First-principles data

InGaZnO₄ in a low-density amorphous state at 5.53 g/cm³, Ga atom (bonded to 4 O; 3.28 Å from the defect) at interstitial H (charge -1; as H on metal; nearest metals Zn at 1.6 Å, Zn at 1.7 Å, In at 2.3 Å, Ga at 3.3 Å and Zn at 3.5 Å) | HSE06 on r2SCAN geometries (remark: such values missed their lab check; a learned potential made the glass; usually not the lowest form at this charge) | quadrupole interaction constant C_Q of the ⁷¹Ga nucleus: 13.9 MHz